DFT results

compound  symmetry  theory  result
tetragonal As<sub>2</sub>CaMnPd  I-4m2  r²SCAN  ρ × λ (worst axis) 21.9 ×10⁻¹⁶ Ω m²; transport spin polarization P<sub>t</sub> 47 %
monoclinic Fe<sub>2</sub>Pd<sub>3</sub>Pt<sub>2</sub>  C2/m  r²SCAN  relative change in magnetic moment per unit volumetric strain, (dM/M)/(dV/V) 0.15; hydrostatic bulk modulus 195 GPa
orthorhombic Cu<sub>6</sub>InMg  Amm2  r²SCAN  400–700 nm absorption cross section per volume of a sphere in water in the small-particle limit 25 μm²/μm³; 700–1350 nm absorption cross section per volume of a sphere in water in the small-particle limit 1.4 μm²/μm³
tetragonal NbPd<sub>14</sub>Ti  P4/mmm  r²SCAN  3d-projected electron count per Ti site in the occupied bands 2.6; band center ε_3d − E<sub>F</sub> of occupied Ti states -2.62 eV; 4d-projected electron count per Nb site in the occupied bands 3.9; band center ε_4d − E<sub>F</sub> of occupied Nb states -3.30 eV; 4d-projected electron count per Pd site in the occupied bands 9.3; band center ε_4d − E<sub>F</sub> of occupied Pd states -2.78 eV
monoclinic Au<sub>3</sub>Pt  C2/m  r²SCAN  absorptive part of the interband relative permittivity at 0.5 eV 23; absorptive part of the interband relative permittivity at 0.75 eV 19; absorptive part of the interband relative permittivity at 1 eV 26; absorptive part of the interband relative permittivity at 1.25 eV 24; absorptive part of the interband relative permittivity at 1.5 eV 20; absorptive part of the interband relative permittivity at 2 eV 15
triclinic CoO<sub>5</sub>PZn  P-1  r2SCAN+U  maximum integrated spin magnetization within an atomic sphere 2.88 μB
tetragonal CsKNa<sub>2</sub>S<sub>2</sub>  P4mm  r2SCAN+rVV10  electron band mass 0.32 m₀
orthorhombic CoIrVW  Pmmm  r²SCAN  average volume per atom 13 Å^3/atom
V6Ga2N  I4/mmm  r²SCAN  elastic stiffness constant C<sub>11</sub> 223 GPa; elastic stiffness constant C<sub>12</sub> 161 GPa; elastic stiffness constant C<sub>13</sub> 135 GPa; elastic stiffness constant C<sub>33</sub> 280 GPa; elastic stiffness constant C<sub>44</sub> 124 GPa; elastic stiffness constant C<sub>66</sub> 121 GPa
antiperovskite Sr3SnO  Pm-3m  r2SCAN+rVV10  mean net atomic charge of Sr from Bader analysis 1.34 e; mean net atomic charge of Sn from Bader analysis -2.46 e; mean net atomic charge of O from Bader analysis -1.56 e
hexagonal Al<sub>3</sub>MgSc<sub>5</sub>  P6<sub>3</sub>/mcm  r²SCAN  E<sub>f</sub> -0.4 eV per atom
Y4Bi2SbSe  P2/m  r2SCAN+rVV10  4d-projected electron count per Y site in the occupied bands 2.0; 6s-projected electron count per Bi site in the occupied bands 1.6; band center ε_6s − E<sub>F</sub> of occupied Bi states -11.34 eV; 6p-projected electron count per Bi site in the occupied bands 3.9; band center ε_6p − E<sub>F</sub> of occupied Bi states -2.74 eV; 5s-projected electron count per Sb site in the occupied bands 1.5
K3Dy2YO6  C2/m  r²SCAN  m<sub>h</sub>* (∥ a) 1.7 m₀; m*<sub>h</sub>,b 1.8 m₀; effective mass of holes along c* 7.5 m₀
VCuGaAl  Pmmm  r²SCAN  absorptive part ε<sub>2</sub> of the interband dielectric function averaged from 800 to 2500 nm 15
rhombohedral Cr<sub>3</sub>V<sub>4</sub>  R-3m  r²SCAN  absorptive part of the interband relative permittivity at 0.5 eV 99; absorptive part of the interband relative permittivity at 0.75 eV 39; absorptive part of the interband relative permittivity at 1 eV 43; absorptive part of the interband relative permittivity at 1.25 eV 37; absorptive part of the interband relative permittivity at 1.5 eV 32; absorptive part of the interband relative permittivity at 2 eV 31
Gd4Al4O11  P1  r²SCAN  Curie–Weiss temperature -7.3 K
Ac3PaP2N8  P-3m1  r²SCAN  electron eff. mass (ab plane) 19 m₀; m<sub>e</sub>*[001] 6.7 m₀
monoclinic C<sub>4</sub>H<sub>10</sub>Bi  P2<sub>1</sub>/c  r2SCAN shifted to the HSE06 gap + spin-orbit coupling  RI (long-wavelength limit) 1.98; high-frequency dielectric constant ε<sub>∞</sub> 3.92; real part of the complex refractive index at 589 nm 2.12; optical anisotropy Δn in the long-wavelength limit 0.151; birefringence (λ = 589 nm) 0.268; constringence 7.5
tetragonal Br<sub>10</sub>Ca<sub>3</sub>Rb<sub>4</sub>  I4/mmm  r²SCAN  r2SCAN band gap without spin-orbit coupling 4.88 eV
La12MgFe6  Im-3  r²SCAN  average volume per atom 29 Å^3/atom
orthorhombic AlB<sub>4</sub>Zr<sub>3</sub>  Pmmm  r²SCAN  electric field gradient V<sub>zz</sub> at Al -0.64 ×10²¹ V/m²; quadrupole asymmetry parameter for aluminum 0.35; magnitude of e²qQ/h at the Al site 2.26 MHz; highest zero-field quadrupole resonance frequency of the Al nuclei 0.663 MHz
cubic AlCoCuNi  F-43m  r2SCAN + spin-orbit coupling  Co orbital magnetic moment (spin quantization axis along [1 −1 1]) 0.055 μB; Ni orbital magnetic moment (spin quantization axis along [1 −1 1]) -0.002 μB; Co orbital magnetic moment (spin quantization axis along [110]) 0.053 μB; Ni orbital magnetic moment (spin quantization axis along [110]) 0.006 μB
monoclinic Ag<sub>8</sub>Al<sub>3</sub>La<sub>3</sub>  C2/m  r²SCAN  intraband plasma frequency 3.28 eV; RMS Fermi velocity 3.92 ×10⁵ m/s; bulk resistivity × electron mean free path 19.4 ×10⁻¹⁶ Ω m²; lowest free-carrier plasma energy 2.59 eV; maximum plasma energy ħω_p 3.79 eV; ρλ product along the best axis 15.0 ×10⁻¹⁶ Ω m²
orthorhombic CaInPtSn  Cmc2<sub>1</sub>  r²SCAN  elastic stiffness constant C<sub>11</sub> 138 GPa; elastic stiffness constant C<sub>12</sub> 45.6 GPa; elastic stiffness constant C<sub>13</sub> 77.9 GPa; elastic stiffness constant C<sub>22</sub> 121 GPa; elastic stiffness constant C<sub>23</sub> 42.8 GPa; elastic stiffness constant C<sub>33</sub> 106 GPa